Simulation summary

| Formula | Space group | Functional | Remark | Energy difference ΔE with respect to the P2/m phase [meV per atom] |
|---|---|---|---|---|
| BiSb | P6_3/mmc, hexagonal | PBE | doubtful: it includes the strain energy of another functional's geometry | 77.72 |
| cubic perovskite ScLaO3 | - | rev-vdW-DF2 | - | -18.85 |